Simulation summary

compound	space group	case	method	result
CCu₄Se₇Sn₂Zn₂	Cm	middle dopant–dopant configuration	r2SCAN	pair binding energy (negative = bound) 0.129 eV
SSe₅Sn₂Zr	Cm	two-dimensional crystal, 1L	r²SCAN+D3(BJ)	theoretical energy gap 0.69 eV
VSn2S2Se4	Cm	-	HSE06+D3(BJ)	net magnetization 0.11 Bohr magnetons per atom
kotulskite (palladium monotelluride)	-	Nb replacing Pd (NbPd), 1/16 substitution	HSE06	N(E) within ~0.4 eV of EF 0.482 states/eV per atom
HgSe₃Zn₂	Cc	Bi replacing Hg (BiHg), 1/6 substitution	r2SCAN	theoretical largest eigenvalue gap in the neighborhood of the Fermi level 1.042 eV; theoretical HOMO-LUMO energy gap ΔEHL 0.000 eV
GeV₇	I4/mmm	(100) slab, thickness t = 10.5 Å	r2SCAN	work function 4.62 eV
AuCaLaZn	F-43m	-	PET-OMAD-S (machine-learned potential)	Hill shear modulus 25.81 GPa; Young's modulus (Voigt–Reuss–Hill average) 67.21 GPa; elastic stiffness coefficient c11 83.78 GPa; elastic stiffness coefficient c12 42.99 GPa; elastic stiffness coefficient c44 30.21 GPa; isotropic Poisson ratio (VRH) 0.302
CeLi₂N₂	P-3m1	(10-11) slab, thickness t = 10.7 Å	LAK	VBM depth below vacuum 3.42 eV